With r2SCAN, we obtain for PbAl2ZrO6 (I-42m, tetragonal) (under 10 GPa pressure) a volume of 9.9 Å^3/atom.
With PBE, we obtain for Mg2SnGeO6 (R3) (-1% biaxial strain in the (11-20) plane) a volume of 10.6 Å^3/atom.
Calculations on Pd6GeSi2 (P-62m, hexagonal) with MACE-MPA-0 (machine-learned potential) yield a volume of 14.8 Å^3/atom.
With PBEsol, we obtain for Hf4C3N (R-3m, rhombohedral) a volume of 12.1 Å^3/atom.